Crystal; Symmetry; Case; Theory; Remark; Result
CsYIn₂I₄Br₂; P1; -; PBEsol; -; "longitudinal speed of sound in a polycrystal 1.769 km/s; transverse speed of sound in a polycrystal 0.643 km/s; elastic Debye temperature 61.40 K"
A15 V3Pt; Pm-3n; +1.5% uniaxial strain along [110], other dimensions held; HSE06; -; lowest optical phonon at the zone centre (negative if imaginary) 114.5 cm⁻¹
indium gallium aluminum antimonide (InGaAlSb₃); Cm; -; B1WC; -; theoretical band gap 0.95 eV
intermetallic NbVW₂; F4̄3m; -; HSEsol; -; bulk modulus 272 GPa
TiMo₃CN₃; Pm3̄m; -; LDA; -; volume 9.7 Å³/atom
intermetallic ScTi₂Zn₆; P6/mmm; same cell size and shape as ScZr₂Zn₆; LDA; -; density of states within about 0.2 eV of the Fermi level 0.902 states/eV per atom
SnGe3Pb8; P3m1; -; r2SCAN; -; density of states within about 0.4 eV of the Fermi level 0.229 states/eV per atom
ordered Mg₀.₇₅Cd₁.₂₅C; P4̄3m; -; PBEsol; doubtful: the cell and its end members may not have kept one structure; energy of mixing from Mg2C and Cd2C in the Fm-3m structure -34.60 meV/atom
WMoRu4Rh2; Amm2; on the lattice of WMoRu4Ag2; HSE06; -; theoretical band gap 0.00 eV
SnPtS₂Se₂; C2/m; -1.6% uniaxial deformation along [001]; HSE06+D3(BJ); -; "theoretical smallest direct gap 1.775 eV; energy relative to the unstrained cell 2.441 meV/atom; uniaxial stress, positive in tension -2.224 GPa"
ordered SrMo₀.₅W₀.₅O₃; P1̄; -; r2SCAN; -; formation energy -2.61 eV/atom
ordered Mg₀.₄Zn₀.₆Te; R3m; -; PBEsol; -; static dielectric constant 10.0
scandium nickel germanide (Sc₂Ni₂Ge); Immm; +2% biaxial strain parallel to (010); r2SCAN; -; lowest optical phonon at the zone centre (negative if imaginary) 119.0 cm⁻¹
copper tantalum oxide (CuTaO₃); R3̄; -; r2SCAN; -; volume 11.6 Å³/atom
titanium niobium antimonide (TiNb₂Sb); Ama2; -; PET-OMat-S (machine-learned potential); -; bulk modulus 140 GPa
cesium cobalt sulfide (CsCoS₂); Immm; -2.4% uniaxial deformation along [001]; PBEsol; -; magnetic moment 0.15 μB/atom